NaSbBr2Cl2 (Pm), +3% biaxial strain in the (100) plane, other dimensions held by PBE0@PBE → computed band-gap energy 3.1 eV
TeCr3O8 (Pm) by GGA-PBEsol → computed band-gap energy 0.0 eV
SnGeSi6 (Cm) by vdW-DF-cx → computed band-gap energy 0.3 eV
CaHfCo5Ni5 (Cmm2), -1.2% uniaxial strain along [010] by LDA → computed band-gap energy 0.0 eV
HfZrSe4 (P-3m1), +1.2% shear strain between [1-100] and [11-20] by LDA → computed band-gap energy 0.0 eV
TaNbO5 (Pm) by LDA (VWN) → computed band-gap energy 1.7 eV
ZrO2 (C2/m) by PBEsol+U → computed band-gap energy 4.3 eV [measured: ZrO2 (phase not stated): band gap 5.8 eV (gate oxide)]
WMoO4 (P2/c), on the lattice of WTiO4 by GGA-PBE → computed band-gap energy 0.0 eV